| formula | space group | system | theory | remark | highest optical phonon frequency at Γ [cm⁻¹] |
|---|---|---|---|---|---|
| C1 Ir1 V2 | No. 160 | +1% uniaxial strain along [11-20], other dimensions held | PET-OMat-S (machine-learned potential) | without LO-TO splitting | 722 |
| Pd2 Ti1 | No. 139 | +3% uniaxial strain along [100], other dimensions held | PET-OMAD-S (machine-learned potential) | without LO-TO splitting | 202 |
| S5 Se1 Sn2 Zr1 | No. 156 | +1.6% biaxial strain in the (0001) plane | PET-OMat-S+D3(BJ) (machine-learned potential) | without LO-TO splitting | 338 |
| Ba1 Ga2 Te4 | No. 66 | on the lattice of SrGa2Te4 | PET-OMat-S (machine-learned potential) | without LO-TO splitting | 228 |